DFT results

Within DFT (PBEsol), Ge at the Au position in L10 AuCu (25% Ge) is found to have a DOS within ~0.4 eV of E_F of 0.316 states/eV per atom.

Within r2SCAN meta-GGA, In substituting for Mo in MoN (P3m1) (1 in 18) is found to have a DOS within ~0.4 eV of E_F of 0.536 states/eV per atom.

Mo2GaB (P63/mmc) was studied in r2SCAN meta-GGA, where its DOS within ~0.4 eV of E_F equals 0.435 states/eV per atom.

Sc4AuZnGa2 intermetallic (#166) was studied in DFT-LDA, where its DOS within ~0.4 eV of E_F equals 0.757 states/eV per atom.

Neutral antisite Al on the Ni sublattice (next to 6 Al and 4 Ni) in CaNi5Al7 intermetallic (#44) (26-atom cell) was studied in HSE03, where its DOS within ~0.4 eV of E_F equals 0.315 states/eV per atom.

Au at the Pt position in SrMgHfPt2 intermetallic (#119) (1 in 10) was studied in HSE06 hybrid DFT, where its DOS within ~0.4 eV of E_F equals 0.523 states/eV per atom.

Within MVS, Au at the Rh position in TiTaNbRh intermetallic (#99) (25% Au) is found to have a DOS within ~0.4 eV of E_F of 0.770 states/eV per atom.

Sb substituting for Mo in Mo2GaC MAX phase (P63/mmc) (1 in 16) was studied in r2SCAN meta-GGA, where its DOS within ~0.4 eV of E_F equals 0.572 states/eV per atom.

Within HSE06 hybrid DFT, Ni at the Rh position in Cr3Si-type Nb3Rh (1 in 8) is found to have a DOS within ~0.4 eV of E_F of 0.598 states/eV per atom.

Within r2SCAN meta-GGA, Cd at the Zn position in TiZnIn2 intermetallic (#123) (1 in 8) is found to have a DOS within ~0.4 eV of E_F of 0.373 states/eV per atom.

Within r2SCAN+rVV10, PtPdS4 (platinum palladium sulfide) (#12) is found to have a DOS within ~0.4 eV of E_F of 0.162 states/eV per atom.

Within TM, Cu substituting for Ir (site 1 of 3) in La2TiIr4Ge3 (C222) (1 in 12) is found to have a DOS within ~0.4 eV of E_F of 0.703 states/eV per atom.

HfTi2N4 (hafnium titanium nitride) (#63) was studied in DFT-LDA, where its DOS within ~0.4 eV of E_F equals 0.097 states/eV per atom.

Nb4Mo8Ir3Rh intermetallic (#8) was studied in r2SCAN meta-GGA, where its DOS within ~0.4 eV of E_F equals 0.984 states/eV per atom and its mixing enthalpy with respect to Ama2 NbMo2Ir and Ama2 NbMo2Rh equals -0.719 meV atom⁻¹.

Within OFR2, the (001) surface of SrRh2As2 (P21/c) (12.6 Å film) is found to have a DOS within ~0.4 eV of E_F of 0.407 states/eV per atom.

Within r2SCAN+SOC, a neutral Rh-on-Al antisite in Hf3RhCoCuAl3 (P-6) (27-atom cell) is found to have a DOS within ~0.4 eV of E_F of 0.476 states/eV per atom.